Computed values

LaRhGe (Pnma); LDA; ΔH<sub>f</sub>: -0.93 eV/atom
tetragonal SnS<sub>2</sub> (tin disulfide) (I-42d, #122); r2SCAN+rVV10; ΔH<sub>f</sub>: -0.41 eV/atom; vs lab value: SnS2 (berndtite, P-3m1): formation enthalpy -149.8 kJ/mol, or -0.5175 eV/atom (298 K)
AgTe (P21/c); r2SCAN+rVV10; ΔH<sub>f</sub>: -0.02 eV/atom
monoclinic As<sub>2</sub>S<sub>3</sub> (arsenic(III) sulfide) (P2<sub>1</sub>, #4); r2SCAN+rVV10; ΔH<sub>f</sub>: -0.16 eV/atom; vs lab value: As2S3 (α, orpiment, P21/c): formation enthalpy -85.8 kJ/mol, or -0.178 eV/atom (298.15 K)
orthorhombic BrClSn (Pnma, #62); r2SCAN+rVV10; ΔH<sub>f</sub>: -1.04 eV/atom
Mg2Pd2In (P4/mbm); r2SCAN; ΔH<sub>f</sub>: -0.58 eV/atom
tetragonal Br<sub>6</sub>Cs<sub>2</sub>HgPd (I4/mmm, #139); rev-vdW-DF2; ΔH<sub>f</sub>: -1.02 eV/atom
Ge2S3 (Cmcm); r2SCAN+rVV10; ΔH<sub>f</sub>: -0.33 eV/atom